DFT results

1. triclinic MgNiIn4Al4F30 in P-1, (11-2) surface: band alignment in G0W0 (on r²SCAN's bands) (remark: about 0.9 eV more on a face of like energy) E_vac − E_VBM at the G0W0 level 12.30 eV, G0W0 electron affinity 6.82 eV
2. triclinic V2W3O14 in P1, (001) surface: band alignment in G0W0 (on r²SCAN's bands) E_vac − E_VBM at the G0W0 level 9.77 eV, E_vac − E_CBM (G0W0, most stable face) 6.72 eV